DFT results

compound  case  functional  remark  nuclear quadrupole coupling constant C_Q of ¹⁷O [MHz]
Ga-Zn-O in the amorphous phase (Ga:Zn at. ratio 2:1)  O atom (bonded to 2 Ga; 2.51 Å from the defect) at interstitial H (charge -1; as H on metal; nearest metals Ga at 1.6 Å, Ga at 2.5 Å, Ga at 2.9 Å, Ga at 3.0 Å and Ga at 3.2 Å)  LAK on r2SCAN geometries  such values missed their lab check; a learned potential made the glass; usually not the lowest form at this charge  -4.95
amorphous In-Ga oxide (In:Ga = 1:2)  O atom (bonded to 2 In and 1 Ga; to 2 In and 2 Ga without the defect; 3.98 Å from the defect) at interstitial H (charge -1; as a hydroxyl; nearest metals Ga at 2.4 Å, Ga at 2.5 Å, Ga at 2.6 Å, Ga at 2.6 Å and In at 2.8 Å)  LAK on r2SCAN geometries  such values missed their lab check; a learned potential made the glass; metals trap two of the electrons, and in HSE06 such forms are almost never as stable as charge +1; includes a lasting rearrangement of the glass; the sign means little, as η is near 1  -3.48
a-In–Ga–Zn–O with cation ratio In:Ga:Zn = 1:4:1  O atom (bonded to 2 Ga and 1 Zn at 1.82 to 1.98 Å) (the lower in coupling of 2 such), undefected host, quenched structure no. 3  LAK on r2SCAN geometries  such values missed their lab check; a learned potential made the glass  5.08